Calculated properties

At the GFN1-xTB (tight binding) level, a neutral Si-site vacancy (site 2 of 5) in C1 Si7 (space group Amm2, No. 38) (32-atom supercell) shows a N(E) within ~0.4 eV of E_F of 0.246 states/eV per atom. According to LDA (VWN), C5 Hf1 Mo2 Nb2 (space group Imm2, No. 44) has a N(E) within ~0.4 eV of E_F of 0.451 states/eV per atom. At the r²SCAN level, substitutional Cs on the Ba site in Ba2 Na1 O6 Os1 (space group Fm-3m, No. 225) (sublattice concentration 1/8) (remark: doubtful) shows a N(E) within ~0.4 eV of E_F of 0.303 states/eV per atom, a DOS spin polarization near E_F of 70.28 % and a M_tot per cell of 2.908 μB. At the PBE+D3(BJ) level, substitutional Pb on the Al site (site 2 of 5) in Al7 Cu1 (space group P2/m, No. 10) (sublattice concentration 1/28) shows a N(E) within ~0.4 eV of E_F of 0.398 states/eV per atom.